Crystal, Case, Theory, Remark, Estimated asymptotic outward kinetic energy of N for an initial recoil energy of 9.981 eV [eV], Estimated asymptotic outward kinetic energy of N for an initial recoil energy of 10.53 eV [eV], Estimated asymptotic outward kinetic energy of N for an initial recoil energy of 11.86 eV [eV]
rearranged form of bare β-Si3N4(0001), "recoil ejection of N from the surface, kick 25° from the outward normal at a random open azimuth to the N atom, which has 2 N-Si bonds to the surface and is outermost, 1.50 nm² cell at 0 K", r²SCAN molecular dynamics, not checked against measurements, 0.05, 0.54, 1.79